Mg2ZrGeN4 (Pmn21) by PBEsol → arithmetic mean of the Voigt and Reuss shear moduli 57.74 GPa, E_VRH 152.0 GPa, Poisson's ratio (Voigt–Reuss–Hill average) 0.317, aggregate compressional wave velocity VP 7.035 km s⁻¹, transverse acoustic velocity vT in polycrystalline form 3.645 km s⁻¹
RbNiSbF6 (P3) by PBEsol → arithmetic mean of the Voigt and Reuss shear moduli 11.32 GPa, E_VRH 29.24 GPa, C11 56.76 GPa, C12 34.30 GPa, C13 12.70 GPa, C33 19.83 GPa
LaYAuPd (F-43m) by PET-OMat-S (machine-learned potential) → arithmetic mean of the Voigt and Reuss shear moduli 4.98 GPa, E_VRH 14.62 GPa, C11 103.9 GPa, C12 61.26 GPa, C44 0.64 GPa, Poisson's ratio (Voigt–Reuss–Hill average) 0.468
ZrNi2P2 (P-3m1) by PET-OMAD-S (machine-learned potential) → arithmetic mean of the Voigt and Reuss shear moduli 63.28 GPa, E_VRH 168.1 GPa, C11 255.1 GPa, C12 120.4 GPa, C13 111.1 GPa, C33 270.2 GPa
Nb2NiRh3Al6 (I4mm) by PET-OMat-S (machine-learned potential) → arithmetic mean of the Voigt and Reuss shear moduli 76.15 GPa, E_VRH 197.8 GPa, highest Γ-point phonon frequency of the simulation cell 363.2 1/cm, mixing energy relative to NbNi2Al3 and NbRh2Al3 in the P4/mmm structure 13.25 meV atom⁻¹, Poisson's ratio (Voigt–Reuss–Hill average) 0.298, aggregate compressional wave velocity VP 6.218 km s⁻¹
LuScV2O8 (I-4m2) by PET-OMAD-S+D3(BJ) (machine-learned potential) → arithmetic mean of the Voigt and Reuss shear moduli 54.57 GPa, E_VRH 146.6 GPa, highest Γ-point phonon frequency of the simulation cell 902.8 1/cm, mixing energy relative to ScVO4 and LuVO4 in the I41/amd structure 6.653 meV atom⁻¹, Poisson's ratio (Voigt–Reuss–Hill average) 0.343, aggregate compressional wave velocity VP 6.633 km s⁻¹
ordered Be2Ge0.5Sn0.5 (R-3m) by PET-OMAD-S (machine-learned potential) → arithmetic mean of the Voigt and Reuss shear moduli 20.07 GPa, E_VRH 55.86 GPa, C11 120.2 GPa, C12 68.52 GPa, C13 64.57 GPa, C33 137.8 GPa
ordered NaCuSe0.5Te0.5 (P-6m2) by PBEsol → arithmetic mean of the Voigt and Reuss shear moduli 20.28 GPa, E_VRH 51.84 GPa, C11 118.6 GPa, C12 57.64 GPa, C13 15.16 GPa, C33 31.47 GPa
NaBaAgPbSe4 (I-4) by SevenNet-0 (machine-learned potential) → arithmetic mean of the Voigt and Reuss shear moduli 10.17 GPa, E_VRH 27.28 GPa, C11 50.39 GPa, C12 29.67 GPa, C13 18.73 GPa, C33 33.65 GPa
Ti3MoRu2 (P4/mmm) by PET-OMat-S (machine-learned potential) → arithmetic mean of the Voigt and Reuss shear moduli 73.03 GPa, E_VRH 194.8 GPa, C11 326.5 GPa, C12 141.7 GPa, C13 125.9 GPa, C33 319.8 GPa
Rb2NaAlF6 (P-3m1) by PBEsol → arithmetic mean of the Voigt and Reuss shear moduli 10.47 GPa, E_VRH 25.59 GPa, C11 33.83 GPa, C12 10.28 GPa, C13 -0.85 GPa
YTiPt (P4/nmm) by PET-OMat-S (machine-learned potential) → arithmetic mean of the Voigt and Reuss shear moduli 30.12 GPa, E_VRH 81.96 GPa, C11 137.7 GPa, C12 63.99 GPa, C13 81.74 GPa, C33 158.3 GPa
Nb8Tl (Fmmm) by SevenNet-l3i5 (machine-learned potential) → arithmetic mean of the Voigt and Reuss shear moduli 13.59 GPa, E_VRH 39.68 GPa, Poisson's ratio (Voigt–Reuss–Hill average) 0.460, aggregate compressional wave velocity VP 4.444 km s⁻¹, transverse acoustic velocity vT in polycrystalline form 1.210 km s⁻¹, elastic Debye temperature θD 154.5 K
ordered Mg2Sn0.5Si0.5O4 (I-4) by PBEsol → arithmetic mean of the Voigt and Reuss shear moduli 30.57 GPa, E_VRH 83.47 GPa, C11 121.2 GPa, C12 97.05 GPa, C13 87.46 GPa
InSbSe4 (C2/m) by PET-OMAD-S (machine-learned potential) → arithmetic mean of the Voigt and Reuss shear moduli 18.93 GPa, E_VRH 50.68 GPa, Poisson's ratio (Voigt–Reuss–Hill average) 0.339, aggregate compressional wave velocity VP 3.498 km s⁻¹, transverse acoustic velocity vT in polycrystalline form 1.728 km s⁻¹, elastic Debye temperature θD 199.9 K
ZnTi5 (P-6m2) by PET-MAD-S 1.6 (machine-learned potential) → arithmetic mean of the Voigt and Reuss shear moduli 21.60 GPa, E_VRH 60.19 GPa, C11 122.0 GPa, C12 94.57 GPa, C13 56.26 GPa, C33 191.9 GPa